When BaCuZnGa (space group R3m) is calculated with r2SCAN meta-GGA, the Fermi-level density of states is 0.53 per eV per atom.

We ran r2SCAN meta-GGA on TiNiRhIn (space group I-4m2) and found that its Fermi-level density of states is 0.33 per eV per atom.

When SrScPt2Al intermetallic (space group I-4m2) is calculated with r2SCAN meta-GGA, the Fermi-level density of states is 0.58 per eV per atom.

We ran r2SCAN meta-GGA on the lithium copper plutonium selenide Li4CuPu3Se8 (space group C2/m) and found that its Fermi-level density of states is 0.47 per eV per atom.

We ran r2SCAN meta-GGA on the europium iridium phosphide EuIrP (space group P2_13) and found that its Fermi-level density of states is 0.80 per eV per atom.

We ran r2SCAN meta-GGA on Co2RuAl3 intermetallic (space group P4/mmm) and found that its Fermi-level density of states is 0.29 per eV per atom.

We ran r2SCAN+rVV10 on the neptunium telluride NpTe2 (space group P4/nmm) and found that its Fermi-level density of states is 0.20 per eV per atom.

When CaLa2Co9 intermetallic (space group R-3m) is calculated with r2SCAN meta-GGA, the Fermi-level density of states is 0.70 per eV per atom.